Calculated properties

Q: What does r2SCAN+rVV10 give for TSA adsorbed on bare Ti(0001) (coverage 0.84 per nm², reacted: split into Si3NH3 (on Ti) and 6 × H (on Ti), 6 Si-H bonds opened) (remark: may include a change of the slab's magnetic state; the slab's magnetism is unchecked; the slab's magnetism is probably much exaggerated)?
A: The work function change on adsorption is 0.16 eV and the magnitude of the adsorbate's Hirshfeld spin moment is 0.20 μB.